Simulation summary

MnFe2Ni4Ga (space group Amm2) / PBEsol (remark: doubtful: the cell and its end members may not have kept one structure) / MnFe6Ga–MnNi6Ga mixing energy (P-6m2 endmembers as reference): 50.69 meV per atom